compound & symmetry & functional & ΔE from this crystal to the lowest-energy alternative found by structure search [meV per atom] \\
\hline
ZrHfMgLi₂N₄ & P2/c, #13 & a search for other structures (r2SCAN, from learned potentials' guesses) & 45 \\
SrTe₂O₇ & Imma, #74 & a search for other structures (r2SCAN, from learned potentials' guesses) & 18 \\
Cu₂HfSi₂ & I4/mmm, #139 & a search for other structures (r2SCAN, from learned potentials' guesses) & 53 \\